Calculated properties

[r2SCAN on r2SCAN+rVV10 geometries] 2H-MoS₂ (P63/mmc) substitutionally doped with tellurium to 7.7×10²⁰ cm⁻³ (2.08% of the sulfur sites), bulk layered structure, periodically repeated neutral impurities, r2SCAN+rVV10 lattice of the pure host, spin-orbit coupling not included (remark: not checked against measurements): E_K − Ec in the undoped host = 0.064 eV, change on doping in the energy of the conduction valley at K relative to the band edge = 0.051 eV